interstitial carbon close to the interface of SiO2 with the (11-20) face of 4H-SiC, 0.9 Å into the amorphous SiO2 from interface 1, bonded to 1 C + 1 O at charge +2, bonded to 1 O at charge -2
functional: TASK
remark: one site in one model; one charge is only metastable; includes a wider rearrangement of the stack; the defect moves or rebonds away from this site; the same calculation in HSE06 missed its lab check
trap energy ET − EV for the +1/0 transition, with EV of 4H-SiC: -0.25 eV